At the GGA-PBE level, a (110) film of TiAl (about 10 Å thick ({100} on the underlying cubic axes)) shows a lattice constant a of 3.988 Å, a lattice constant b of 4.076 Å, a mean distance to the nearest neighbour of 2.789 Å and a height between the outermost atoms of 7.910 Å.
According to GGA-PBEsol, the (001) clinopyroxene magnesium metagermanate surface [C2/c, monoclinic] (10.2 Å thick film) has a surface energy of 1.12 J/m².
According to GGA-PBEsol, a neutral nickel self-interstitial in CoNiSi₄ [R3̄m, rhombohedral] (24-atom cell, chemical potentials of the pure elements) has a formation energy of 0.51 eV.
At the GGA-PBE level, Zr₂NbMoC₄ [C2/m, monoclinic] shows a density of states within about 0.4 eV of the Fermi level of 0.358 states/eV per atom.
According to GGA-PBEsol, InGaN2 [Pmc21] (remark: doubtful: it includes the strain energy of another functional's geometry) has a formation energy of -0.29 eV per atom.
At the DFT-LDA level, VTaC2 [P4/mmm] shows a density of states within about 0.2 eV of the Fermi level of 0.495 states/eV per atom and a mean Fermi velocity of 5.271 10⁵ m/s.
At the GGA-PBE level, arsenic substituting for selenium (site 1 of 6) in HfZrSnSe₆ [P3m1, trigonal] (1 in every 24 substituted) (remark: doubtful: the moment doesn't fit the electron count, so bands are partly filled on this k-mesh) shows a net spin moment of the cell of 0.868 μB and a largest spin moment on one atom of 0.352 μB.
At the GGA-PBE level, a neutral Sb-on-In antisite (site 2 of 3) in In3Al3As5Sb [Cm] (36-atom cell) shows a mean outward shift of the defect site's first shell of neighbours of 0.093 Å and a largest shift of a host atom of 0.205 Å.
At the r²SCAN level, a nanosheet of W₂Se₃S [Cm, monoclinic] (layer number N = 1) (remark: doubtful) shows an electron affinity of 3.87 eV.
According to GGA-PBE, Sb3AsTa4O16 [P2] (remark: doubtful: the cell and its end members may not have kept one structure) has an energy of mixing from AsTaO4 and SbTaO4 in the Pnna structure of -0.979 meV/atom.
At the GGA-PBE level, the (010) surface of Al5InAs6 [Cm] (6.1 Å film) shows an electron affinity of 5.00 eV.
At the GGA-PBEsol level, CdIn₂ [C2/m, monoclinic] (remark: doubtful) shows a density of states within about 0.2 eV of the Fermi level of 0.479 states/eV per atom and a mean Fermi velocity of 11.27 10⁵ m/s.
According to PET-MAD-S 1.6 (machine-learned potential), the (11-20) surface of GaAl3O6 [R-3] (4.9 Å film) has a surface energy of 1.63 J/m².
According to EAM (force field), the (111) surface of L12 Fe3Pt [Pm-3m] (6.5 Å film) has a surface energy of 2.09 J/m².
At the rSCAN level, the (112̄0) SnGe₂SeTe₂ surface [P3m1, trigonal] (4.2 Å thick film) shows an electron affinity of 4.02 eV.
According to r²SCAN, the (001) rutile tin dioxide surface (6.4 Å thick film) has an electron affinity of 5.94 eV. Measurements on SnO2 (P42/mnm) find an electron affinity of 4.8 eV.